At the r²SCAN level, an O atom (bonded to 3 In and 1 Zn; 2.56 Å from the defect) at an O vacancy holding two H (charge +2; as one H on metal and a hydroxyl; the missing O was bonded to 1 In, 1 Ga and 2 Zn; nearest metals Ga at 1.8 Å, Zn at 2.1 Å, In at 2.3 Å, Zn at 2.5 Å and Zn at 3.3 Å) in melt-quenched amorphous InGaZnO4 (quench rate 270 K/ps) (remark: not checked against measurements; a learned potential made the glass; without the cell's charged background, about 0.2 eV higher per unit of positive charge; with the core hole its sign may differ) shows a ΔEB(O 1s, initial state) with respect to the pristine-film O average of 0.40 eV and a defect-induced initial-state shift in the O 1s binding energy of the same atom of 0.17 eV.